Calculated properties

compound  system  method  remark  result
freestanding (010)-oriented monoclinic Hf0.5Zr0.5O2 (P21/c) thin film with a thickness of 6 cation layers  alternating Hf/Zr planes, 2 extra O in peroxide form per face per 27 Å² cell  PBEsol on r2SCAN+rVV10 geometries  not checked against measurements  γ_surf (mean of both faces, relative to the crystal and free O2 at 0 K) 1.28 J/m^2; E_rel w.r.t. monoclinic P21/c bulk and O2(g) at 0 K 355.1 meV per cation; E_ads per O bound as peroxide (vs. bare film + O2, negative if favorable) -0.092 eV; magnitude of the vacuum-level step across the film 0.03 eV
freestanding (001)-oriented monoclinic ZrO2 (P21/c) thin film with a thickness of 6 cation layers  with 3 adsorbed H2O per face in a 27 Å² surface unit cell  PBEsol on r2SCAN+rVV10 geometries  the same calculation in r2SCAN+rVV10 missed its lab check  γ_surf (mean of both faces, relative to the crystal and free H2O at 0 K) -0.55 J/m^2; E_ads per H2O on the clean slab (negative if exothermic) -1.168 eV
Pca2_1 HfO2 (010) slab in vacuum (6 cation layers)  polar axis: c, adsorbed H2O: 3 per face, cell area: 26 Å²  r2SCAN+rVV10  this method missed its lab check  γ_surf (mean of both faces, relative to the crystal and free H2O at 0 K) -0.55 J/m^2; E_ads per H2O on the clean slab (negative if exothermic) -1.578 eV